First-principles data

With DFT (LDA), we obtain for Cs2CdGeS2O2 (C2) (remark: doubtful: it includes the strain energy of another functional's geometry) a ΔH_mix relative to Cs2CdGeO4 (I-4) and Cs2CdGeS4 (I-4) of 57.59 meV/atom.
With DFT-HSE06, we obtain for Mg2TaPd9 intermetallic (P4/mmm) a density of states N(E) averaged over approximately EF ± 0.4 eV of 0.458 states/eV per atom.
Calculations on VWMoPd (I4mm) with PET-MAD-S 1.6 (machine-learned potential) yield a formation energy from the elements of -0.07 eV atom⁻¹.
Calculations on Sc3RuPt2 intermetallic (P-3m1) with DFT-HSE06 yield a density of states N(E) averaged over approximately EF ± 0.2 eV of 0.503 states/eV per atom.
Calculations on a (010) slab of Li2NbO3 (lithium niobium oxide) (C2/m) (film thickness 4.4 Å) with DFT-r2SCAN yield an ionization potential (IP) of 4.96 eV.
With DFT-r2SCAN, we obtain for Sr2PdCu3Sn4 (C222) a density of states N(E) averaged over approximately EF ± 0.4 eV of 0.424 states/eV per atom.
Calculations on HfZrS2Te2 (C2/m) with MS-PBEl yield a computed electronic band gap of 0.00 eV.
With HISS, we obtain for a (010) film of Pt5In intermetallic (~8 Å thick ({110} of the parent cubic lattice), outermost Pt replaced by Rh) a density of states N(E) averaged over approximately EF ± 0.2 eV of 0.351 states/eV per atom, a spin polarisation of the electronic states near the Fermi level of -10.68 % and a largest single-site spin moment (m_max) of 1.387 Bohr magnetons.
With DFT-PBEsol, we obtain for a (101) film of Ti4PtZn (about 9 Å thick, with Mn for the outermost Ti) a density of states N(E) averaged over approximately EF ± 0.2 eV of 0.872 states/eV per atom, a spin polarisation of the electronic states near the Fermi level of -25.10 % and a largest single-site spin moment (m_max) of 3.643 Bohr magnetons.
With DFT-r2SCAN, we obtain for a neutral W-on-Ti antisite in TiNbWN3 (P-6) (36-atom cell) an average outward relaxation of the first-neighbor shell around the defect of -0.013 Å and a maximum host-atom displacement of 0.026 Å.
Calculations on the Ru_{Ir}⁰ defect (site 3 of 3) in RuIr3 intermetallic (C2/m) (Ir-rich environment, 32 atoms per supercell) with MACE-MPA-0 (machine-learned potential) yield an energy of formation of 0.13 eV.
With DFT-PBEsol, we obtain for Ba4In4As3P (Pm) a V/N of 30.5 Å^3/atom.